DFT results

We ran HSE06 at r2SCAN's lattice on the nitrogen–vacancy pair in diamond cubic Si in Fd-3m (charge +1, C3v symmetry, local vibrational mode: the only one, 2-fold degenerate) and found that its harmonic wavenumber (64-site cell, one k-point) is 683 cm-1.
When the band of the antisymmetric Si-O stretch of O bonded to two Si (one mode per cell) at the reacting site after the step O-H* + Si2Cl6 → O-Si(SiCl3)Cl2* + HCl (SiCl3 = trichlorosilyl) on amorphous SiO<sub>2</sub> surface carrying 4.1 × 10¹⁴ OH/cm² (cell area 1.5 nm²) is calculated with r2SCAN+rVV10 (remark: such values missed their lab check in r2SCAN+rVV10; one small patch, and a learned potential made the glass; the product may have lower forms), the harmonic wavenumber is 1147 cm-1 and the harmonic wavenumber with D in place of H is 1147 cm-1.